First-principles data

formula & symmetry & case & method & computed band gap [eV] \\
\hline
ZnMg$_{3}$O$_{4}$ & R$\bar{3}$m & -0.5% [11$\bar{2}$0] uniaxial strain & r2SCAN & 4.12 \\
NbMoPt2 & Pmm2 & - & LDA & 0.00 \\